First-principles data

At the RPBE on rescaled r2SCAN geometries level, a free-standing 2.99 nm thick (0001) film of Ru (P63/mmc) (14 atomic layers, with 7.9 N atoms/nm² adsorbed in an ordered layer on the top face, 300 K, current along [11-20]) (remark: not checked against measurements) shows a ballistic conductance per width of 48.8 G₀/nm, a ballistic conductance per cross-sectional area of 1.25 ×10¹⁵ S/m², a ratio to the bulk's ballistic conductance per area of 0.874, a ratio to the bulk's conductivity (at the same constant relaxation time) of 0.651 and a ratio to the clean film's ballistic conductance (along the same crystal direction) of 0.847.